Calculated properties

BaLaLuRuSiO3 (P4/nmm); r2SCAN; magnetic moment per atom 0.00 μ_B/atom
CsLiCa2Re2O10 (P21); r2SCAN; magnetic moment per atom 0.00 μ_B/atom
K3ScF6 (Ia-3); r2SCAN+rVV10; magnetic moment per atom 0.00 μ_B/atom
ordered AlSb0.2As0.8 (I-4); r2SCAN+rVV10; magnetic moment per atom 0.00 μ_B/atom